Simulation summary

Formula & Space group & Method & Energy per unit area required to peel a layer from the bulk [meV/Å^2] \\
\hline
AlTeBr & P6$_{3}$mc, #186 & r2SCAN+rVV10 & 13.5 \\